formula & case & functional & charge-state 0 formation energy (E$_F$ at the VB maximum) [eV] \\
\hline
walstromite (BaCa$_2$Si$_3$O$_9$) & Ba-on-Ca antisite defect, 2i site, fractional coordinates 0.27, 0.22, 0.49, growth regime where this defect forms most readily & r²SCAN with HSE06 band edges & 0.36 \\